First-principles data

When nitrogen substituting for oxygen in amorphous InGaZnO4 (O site originally coordinated by two Ga (1.88, 1.96 Å), one Zn (2.08 Å) and one In (2.28 Å)) is calculated with DD-PBE0 (remark: a learned potential made the glass; not checked against measurements, and a related check on crystals missed; one site in one model), the charge-state transition level (-1/+1) under the CBM is 1.15 eV and the charge-state transition level (-1/+1) referenced to the VBM is 2.45 eV.